With DFT (r2SCAN), we obtain for RhTeBr (space group P3m1) (remark: doubtful: it includes the strain energy of another functional's geometry) a formation energy of -0.63 eV per atom.

Calculations on monoclinic Ba$_{4}$SnSi$_{2}$Ge$_{9}$ (space group Cm) with DFT (r2SCAN) (remark: doubtful: it includes the strain energy of another functional's geometry) yield a formation energy of -0.27 eV per atom.

With DFT (r2SCAN), we obtain for orthorhombic Al$_{3}$PAsSb (space group C222) a formation energy of -0.50 eV per atom.

Calculations on tetragonal Mn$_{2}$FeB$_{2}$ (space group P4/mbm) with TM (remark: doubtful: it includes the strain energy of another functional's geometry) yield a formation energy of -0.46 eV per atom.

Calculations on orthorhombic BaPd$_{2}$Al$_{5}$ (space group Immm) with r2SCAN+SOC (remark: doubtful: it includes the strain energy of another functional's geometry) yield a formation energy of -0.64 eV per atom.

Calculations on cubic Fe$_{3}$Sn (space group Fm$\bar{3}$m) with DFT (PBEsol) yield a formation energy of 0.04 eV per atom.

With DFT (r2SCAN), we obtain for tetragonal BaRhIrSn$_{2}$ (space group P4/nmm) a formation energy of -0.58 eV per atom.

Calculations on monoclinic CsMgTlTe$_{2}$ (space group C2/m) with DFT (PBEsol) yield a formation energy of -0.75 eV per atom.

With DFT (PBEsol), we obtain for orthorhombic In$_{5}$PAsSb$_{3}$ (space group Imm2) a formation energy of -0.09 eV per atom.

With r2SCAN+rVV10, we obtain for monoclinic Pd$_{3}$AsSe (space group C2/m) a formation energy of -0.28 eV per atom.

With DFT (r2SCAN), we obtain for monoclinic Sr$_{2}$Mg$_{2}$ZnCu$_{3}$Si$_{4}$ (space group Cm) a formation energy of -0.30 eV per atom.

Calculations on monoclinic BaPdIn (space group C2/m) with r2SCAN+rVV10 yield a formation energy of -0.68 eV per atom.

With DFT (r2SCAN), we obtain for hexagonal La$_{2}$Rh$_{3}$Zn (space group P6$_{3}$/mmc) a formation energy of -0.70 eV per atom.

Calculations on rhombohedral Y$_{2}$MnSe$_{3}$S (space group R$\bar{3}$m) with PET-OMat-S (machine-learned potential) yield a formation energy of -1.52 eV per atom.

With DFT (LDA), we obtain for Mg3IrAu2 (space group P4/mmm) (remark: doubtful: it includes the strain energy of another functional's geometry) a formation energy of -0.52 eV per atom.

With r2SCAN-L, we obtain for cubic Al$_{4}$TeS$_{3}$ (space group Pm$\bar{3}$m) a formation energy of -0.38 eV per atom.

Calculations on monoclinic SiGeS$_{4}$ (space group P2$_{1}$) with PBEsol+D3(BJ) (remark: doubtful: it includes the strain energy of another functional's geometry) yield a formation energy of -0.59 eV per atom.

Calculations on Ag4Ni5 (space group C2/m) with DFT (PBEsol) yield a formation energy of 0.15 eV per atom.

Calculations on monoclinic TiNiCu$_{2}$ (space group P2$_{1}$/m) with SevenNet-0 (machine-learned potential) (remark: doubtful: it relaxed to a cell whose proportions differ from the given one's by over 8%) yield a formation energy of -0.25 eV per atom.

Calculations on orthorhombic HfTi$_{3}$N (space group Amm2) with r2SCAN-L (remark: doubtful: it includes the strain energy of another functional's geometry) yield a formation energy of -0.78 eV per atom.

With PET-OMat-S (machine-learned potential), we obtain for rhombohedral Mn$_{3}$Fe$_{5}$ (space group R$\bar{3}$m) (remark: not the ground state) a formation energy of 0.07 eV per atom.

Calculations on Au4In4SnBi3 (space group Pm) with PET-MAD-S 1.6 (machine-learned potential) yield a formation energy of -0.15 eV per atom.

Calculations on monoclinic CaBiSe$_{2}$Br (space group C2/m) with r2SCAN+D3(BJ) (remark: doubtful: it includes the strain energy of another functional's geometry) yield a formation energy of -1.41 eV per atom.

With DFT (PBEsol), we obtain for CaMgCu4Si2Se6Te2 (space group Cm) a formation energy of -0.51 eV per atom.